DFT results

[r2SCAN-D4//ωB97X-D3(BJ)] gas-phase dissociative electron attachment e⁻ + HfF4(thf) → HfF3(thf)⁻ + F, thf: tetrahydrofuran (remark: not checked against measurements): 0 K thermochemical limit for the reaction = 6.58 eV